Computed values

Crystal & Space group & Case & Functional & Remark & Result \\
\hline
tantalum heminitride & P-3m1 & randomly placed O atoms on N sites, concentration 18% on the nitrogen sublattice, 6.1 per 100 sites overall & r²SCAN on PBEsol geometries & - & rough proportion of the projected density of states (PDOS) at the Fermi energy due to nitrogen 4 %; rough proportion of the projected density of states (PDOS) at the Fermi energy due to oxygen 2 % \\
PH3 adsorbed on Ge(100)-(2×1) with one SH and one H per dimer, all SH on the same side of the row & - & adsorbed as the whole molecule, 0.78 per square nanometre & ωB97M-V//r²SCAN+rVV10 & not checked against measurements & adsorbate binding energy Eb (more negative = stronger binding) -0.28 eV \\
OH⁻-induced splitting of HfF3-OHf(OH)3 (HfO2 model cluster) at its Hf–O bond under aqueous conditions & - & explicit solvation by 3 extra waters, 1 molar etchant, hydrolytic mechanism & ωB97M-V/C-PCM//B3LYP-D4 & this method missed its lab check; the change with temperature is unreliable; the metal has fewer neighbors than in many solids, so may react far more easily than its film; the metal may hold too few waters; ωB97M-V's barriers on metals are below measured ones; forms with a further bridge, which can be much lower, were left out & log10 of the Eyring rate constant per bond (s⁻¹) at 80 °C and 1 M etchant 1.1 \\
InAlP2 & P-4m2 & chlorine at an interstitial site & DD-RSH-CAM & a lower state may be missing; a charge may not be stable; this method missed its lab check & donor level (+/0) above Ev 1.34 eV; donor level (+/0) below Ec 1.04 eV; acceptor level (0/−) above Ev 1.43 eV; acceptor level (0/−) below Ec 0.94 eV \\
dissociation of Al(CH3)3* into Al(CH3)2* and CH3* on the Al-terminated Al3Ta(110) slab precovered by CH3O at 8.6 per nm² & - & A = 1.4 nm² & harmonic transition-state theory on rev-vdW-DF2 & this method missed its lab check on clean surfaces' barriers; the surface itself rearranges; the layer rearranges into a higher form than its reference, and a lower one may exist; an adsorbed state may be short-lived; the layer has a lower arrangement that the search missed; the saddle has no imaginary mode on a rigid slab; getting through the layer probably has a higher barrier & log10 of the reverse rate coefficient in s⁻¹ per surface site at 300 °C, for unit coverages of the reacting species -5.7 \\
GaAlSb2 & P-4m2 & interstitial C, an ordered alloy & r²SCAN+rVV10 with HSE06 band edges & a lower state may be missing & max. stable charge state q 1 e \\
(110) SrTiO3/SrZrO3 perovskite SL & - & 1/3 cation-layer period, stress-free, P21 symmetry & r²SCAN+rVV10 & not checked against measurements & mean distance between strontium and its coordinating neighbours 2.691 Å; shortest bond distance involving strontium 2.499 Å; effective CN of Sr atoms 8.5; largest deviation of Sr from its ideal lattice site 0.27 Å; mean distance between titanium and its coordinating neighbours 1.940 Å; shortest bond distance involving titanium 1.823 Å \\
reaction Mo(N(CH3)2)4* + H* → Mo(N(CH3)2)3* + HN(CH3)2* on Si-terminated hexagonal MoSi2(10-11) & - & - & r²SCAN+rVV10//rev-vdW-DF2 & the same calculation in rev-vdW-DF2 missed its lab check; only an estimate, as no saddle converged; further bonds break past the saddle & Ea relative to separately adsorbed reactants 1.28 eV \\
In3AlAs4 & P-43m & gold substitutional on aluminum, chemically ordered alloy & r²SCAN+rVV10 & - & minimum Au–As interatomic distance in charge state -1 2.51 Å; Au off-site displacement, q = -1 0.04 Å; minimum Au–As interatomic distance in charge state -2 2.51 Å; Au off-site displacement, q = -2 0.03 Å \\
reaction Ti(C6H6)2* → Ti(cyclo[CCHCHCHCHCH])(C6H6)* + H* on Si-terminated C54-TiSi2(111) precovered with 3.9 N(CH3)2 per nm² & - & A = 1.82 nm² & harmonic transition-state theory on optB88-vdW//rev-vdW-DF2 & the same calculation in rev-vdW-DF2 missed its lab check on clean surfaces' barriers; the surface itself rearranges; the layer rearranges into a higher form than its reference, and a lower one may exist; the search may have missed a lower arrangement of the layer; may be too fast, as any rise to the separated fragments isn't counted & log10(kf/s⁻¹) at 200 °C -6.8; log10(kf/s⁻¹) at 300 °C -3.8; log10(kf/s⁻¹) at 400 °C -1.6; log10 of the probability of reaction per impinging gas molecule at 300 °C, provided the layer does not block it -14.4 \\
the reaction Ir(CH2CHCH2)(CO)3* → Ir(CH2CHCH2)(CO)2* + CO* on Ir(111) precovered with 5.6 NH per nm² & - & 1.61 nm² cell & harmonic transition-state theory on r²SCAN+rVV10//rev-vdW-DF2 & the same calculation in rev-vdW-DF2 missed its lab check on clean surfaces' barriers; a bond is so stretched that an adsorbate may be little more than its pieces; a ligand is bound by another atom than usual; the layer rearranges into a higher form than its reference, and a lower one may exist; an adsorbed state may be short-lived; the layer has a lower arrangement that the search missed; the search may have missed a lower arrangement of the layer; may be too fast, as any rise to the separated fragments isn't counted & log10(kf/s⁻¹) at 200 °C 12.6; log10(kf/s⁻¹) at 300 °C 12.6; log10(kf/s⁻¹) at 400 °C 12.6 \\
zinc-blende ZnO doped with 4.17% Li on the cation sublattice and compensated by 2.08% vacancies on the O sublattice & - & unstressed, disorder represented by a single Zn46Li2O47 quasirandom cell & r²SCAN+rVV10 & - & volume per cation site 23.43 Å³ \\
Ge4Se3S & P-1 & rhenium substitutional on germanium, ordered alloy, 2i site coordinated by 1 S and 2 Se, mean distance 2.53 Å & r²SCAN+rVV10 with HSE06 band edges & such peaks were too low in GaN & PL band maximum ħω_max for radiative capture of a CBM electron in charge state 0 0.72 eV \\
elemental silicon & - & native silicon interstitial, net magnetization 0 μB (q = +2), 1 μB (q = +1) & DD-r²SCAN & one charge is never the lowest (negative U); such values missed their lab check & vertical defect-to-conduction-band transition energy, initial charge +1 0.93 eV; vertical emission energy for radiative capture of a hole by the defect in charge state +1 0.22 eV \\
the second transition state in the aqueous cleavage of the Zr-O bond of Zr(OH)2F-OZr(OH)3 (a cluster model of ZrO2) by H3PO4 & - & 3 further explicit waters, etchant at 1 mol/L, a path on which the metal first binds the new group; at this point: H transfer & ωB97M-V/SMD//B3LYP-D4 & - & Wiberg bond order between the central Zr and the leaving O 0.59; net atomic charge of the zirconium centre from intrinsic atomic orbitals 1.78 e; net atomic charge of the leaving O from IAO population analysis -0.84 e \\
amorphous Si3N4 functionalized with NH2 (4.3/nm²) and NH (4.3/nm²) & - & etch step (*N)2(*NH)SiF + HF(g) + HF(g) → (*N)(*NH)SiF2 + *NH + HF(g) (HF breaking the Si-N back bond (to *N), with a second HF as the proton's relay), Si site, starting coordination 1 F (1.61 Å) + 3 N (1.70, 1.78, 1.82 Å), rupture of the 1.78 Å bond, lateral cell area 1.16 nm² & rev-vdW-DF2//r²SCAN+rVV10 & not checked against measurements; one patch of a glass that a learned potential made; one site of one small amorphous model; the surface is metastable, as it has a lower form & reaction energy E_rxn (separated reactants to separated products, best of the sites sampled) -1.90 eV \\
bare Al(111) & - & band of the Mo-F stretch of F bonded to Mo (mixed with the Al-F stretch of F bonded to Al and Mo; one mode per cell) at the reacting site after the step MoF6 → MoF5* + F*, 1.1 nm² cell & rev-vdW-DF2 & the product may have lower forms & avg. bond length (stretching bonds) 1.904 Å \\
OsAl & Pm-3m & vacancy-assisted silver migration, replacing aluminum, with an aluminum-site vacancy as its partner & PBEsol on r²SCAN geometries & the same calculation in r2SCAN missed its lab check; an upper bound & Ea for diffusion at constant cv 2.62 eV \\
amorphous In-Ga-Zn oxide (In:Ga:Zn = 1:4:1) & - & O atom (bonded to 3 Ga and 1 Zn; 2.79 Å from the defect) at an O vacancy holding one H (charge +1; as H on metal; the missing O was bonded to 1 In, 1 Ga and 1 Zn; nearest metals Ga at 2.1 Å, Zn at 2.1 Å, In at 2.7 Å, Ga at 2.7 Å and Zn at 3.1 Å) & r2SCAN & not checked against measurements; a learned potential made the glass; without the cell's charged background, about 0.2 eV higher per unit of positive charge; with the core hole its sign may differ & O 1s binding energy shift in the initial-state approximation, relative to the O mean in the pristine film 0.10 eV; ΔEB(O 1s, initial state) with respect to the same site in the defect-free cell 0.26 eV \\
trinickel silicide & Pm-3m & migration of the magnesium interstitial & r2SCAN & - & net atomic charge of Mg from Bader analysis, lowest-energy state 1.61 e; Mg magnetic moment in the lowest-energy configuration 0.01 μB; relaxation volume in the lowest-energy state 24.4 Å³; closest Mg-Ni contact in the lowest-energy structure 2.51 Å; closest Mg-Si contact in the lowest-energy structure 2.65 Å \\
surface dissociation step SiH2SiH2(ad) → 2 SiH2(ad) on CoSi2(110), Co/Si termination & - & - & optB88-vdW//rev-vdW-DF2 & the same calculation in rev-vdW-DF2 missed its lab check; the saddle has no imaginary mode on a rigid slab; the barrier may be far too high, as the path may not begin at the reactant's lowest pose & Ea from the adsorbed reactant 0.83 eV \\
bare monoclinic HfO2(001) & - & ordered monolayer of the sulfonic acid C10H5F17O3S (R-SO3H → RSO3* + H*, R = 1H,1H,2H,2H-perfluorodecyl, H* on a surface anion), 3.79 molecules per nm², 1 per cell & optB88-vdW on rev-vdW-DF2 geometries & not checked against measurements; the surface may rebuild to a lower form & grafting energy per molecule from the vapour onto the ungrafted surface (favourable when negative) -4.23 eV \\
gaseous Si(O)H(OH) & - & name: hydrido(hydroxo)oxosilicon & binary-encounter-Bethe (BEB) theory on G0W0 levels//ωB97X-D3(BJ) & not checked against measurements & Maxwellian electron-impact ionization rate coefficient at Te = 2 eV 9.2e-17 m³/s; Maxwellian electron-impact ionization rate coefficient at Te = 3 eV 9.3e-16 m³/s; Maxwellian electron-impact ionization rate coefficient at Te = 5 eV 7.1e-15 m³/s; Maxwellian electron-impact ionization rate coefficient at Te = 10 eV 4.1e-14 m³/s \\
wurtzite ZnO & P63mc & Ba on Zn's site, neutral, 1e20 defects/cm³, averaged over directions & HSE06 (partly with r²SCAN force constants) + T-matrix and Boltzmann transport & the same calculation in r2SCAN missed its lab check; may not be converged in the phonon mesh & LTC at room temperature with the defect modelled solely by its mass difference ΔM 41.3 W m-1 K-1; LTC at room temperature with the defect modelled solely by changes in interatomic force constants 31.7 W m-1 K-1 \\